Computed values

We ran DFT-PBEsol on MgCu2SiTe4 [I-42m] and found that its harmonic average of the effective mass of holes over crystal directions is 0.198 m0.